Task: estimate the LAK on r2SCAN geometries result for a Zn atom (bonded to 5 O at 1.98 to 2.26 Å) in low-density amorphous InGaZnO4 (4.75 g/cm³) (quenched, defect-free, sample ID 8) (remark: such values missed their lab check; a learned potential made the glass).
Answer: C_Q (e²qQ/h) of ⁶⁷Zn 21.7 MHz